Simulation summary

The reaction Ru(chd)(CO)3 → Ru(chd)(CO)2* + CO* (Ru(chd)(CO)3 = tricarbonyl(1,3-cyclohexadiene)ruthenium) at a full inhibitor layer of aniline (bound by aniline → C6H6N* + ½ H2; 4.5 per nm²), less one molecule per cell, on bare (100) face of TiN (1.78 nm² cell, gas at 10 Pa) was studied in transition-state theory on optB88-vdW//r2SCAN+rVV10 (remark: not checked against measurements; a higher saddle may lie on the way; no saddle was found; the products lie above the transition state; with estimated vibrations), where its log10 of the forward rate per site in s⁻¹, ignoring the reverse reaction (250 °C) equals -2.2.
Within transition-state theory on r2SCAN+rVV10, the reaction ZrCl4 → ZrCl3* + Cl* at a full inhibitor layer of aniline (bound by aniline → C6H6N* + ½ H2; 2.7 per nm²) on W(110) (clean surface) (1.48 nm² cell, gas at 10 Pa) (remark: not checked against measurements; with estimated vibrations) is found to have a log10 of the forward rate per site in s⁻¹, ignoring the reverse reaction (250 °C) of 4.2.
The reaction C12H28NSi* → CH2* + C11H26NSi* at a full inhibitor layer of (dimethylamino)dimethyl(octyl)silane (bound by SiMe2(nOct)(NMe2) → SiC12H28N* + ½ H2; 1.3 per nm²) on bare Cu(111) (1.48 nm² cell) was studied in transition-state theory on rev-vdW-DF2//r2SCAN+rVV10 (remark: r2SCAN+rVV10 missed its lab check on layers' densities and losses; counts from a higher form of the layer; no saddle was found; with estimated vibrations), where its log10 of the forward rate per site in s⁻¹, ignoring the reverse reaction (250 °C) equals -0.7.
Within transition-state theory on r2SCAN+rVV10, the reaction HfCl4 → HfCl3* + Cl* at a full inhibitor layer of 1,3-dimethylimidazol-2-ylidene (bound by IMe + H* → C5H9N2*; 0.8 per nm²) on amorphous HfO2 with 6.7 OH per nm² (1.19 nm² cell, gas at 10 Pa) (remark: not checked against measurements; from a constrained structure, not a true saddle; no saddle was found; one patch of a glass that a learned potential made; with estimated vibrations) is found to have a log10 of the forward rate per site in s⁻¹, ignoring the reverse reaction (250 °C) of 4.1.